At the PBEsol level, CsZnInBr5Cl [P1] shows an electron effective mass m* of 0.56 m₀. At the HISS level, Cu2GaAlSeS3 [P1] shows an electron effective mass m* of 0.23 m₀. According to r2SCAN, KCoS2 [R3m] has an electron effective mass m* of 0.56 m₀. According to LAK, CdZn2SeTe2 [I-4m2] has an electron effective mass m* of 0.12 m₀. According to r2SCAN+rVV10, BaAl2PbO6 [R-3] has an electron effective mass m* of 0.49 m₀. At the AM05 level, CdHg2Zn2S5 [R3m] shows an electron effective mass m* of 0.08 m₀. According to optB88-vdW, Cs2SrZn2S4 [C2/m] has an electron effective mass m* of 0.28 m₀. According to GLLB-SC, SrBaZnN2 [I4mm] (remark: doubtful) has an electron effective mass m* of 0.44 m₀. According to PBEsol, InAl3Sb2As2 [R3m] (remark: doubtful: the gap is so narrow that the bands may be inverted) has an electron effective mass m* of 0.04 m₀. At the PBEsol level, BaCaBiF [P4/nmm] shows an electron effective mass m* of 0.72 m₀. At the PBEsol level, NiV2O6 [C2/m] (remark: doubtful) shows an electron effective mass m* of 5.07 m₀. According to r2SCAN+SOC, Na2ZnGeCl6 [R3] has an electron effective mass m* of 0.85 m₀. According to PBEsol, CdBeZn2O4 [I-42m] has an electron effective mass m* of 0.21 m₀. At the r2SCAN level, Ga3AlP3Sb [R3m] shows an electron effective mass m* of 0.20 m₀. At the SG4 level, Pb2Se3S [Pm] shows an electron effective mass m* of 0.42 m₀. According to PBEsol, CaSr2As2 [P-3m1] has an electron effective mass m* of 0.40 m₀. At the HSEsol level, CaAlSiN3 [P21] shows an electron effective mass m* of 0.99 m₀. At the HSE06 level, W3Te2S4 [P1] shows an electron effective mass m* of 0.65 m₀. According to r2SCAN+D4, Ga2STe2 [Cc] has an electron effective mass m* of 0.34 m₀. At the r2SCAN+D3(BJ) level, GaBP2 [R3m] shows an electron effective mass m* of 0.31 m₀. At the r2SCAN level, Ca2V2O7 [C2/m] (remark: doubtful) shows an electron effective mass m* of 2.07 m₀. According to r2SCAN+D3(BJ)-ATM, SrRhO6I [P312] has an electron effective mass m* of 0.95 m₀. According to rMS-RPBEl, LaLuNb2O8 [Cm] (remark: doubtful) has an electron effective mass m* of 1.46 m₀. At the r2SCAN level, Cd2Mg5Te7 [R3m] shows an electron effective mass m* of 0.17 m₀.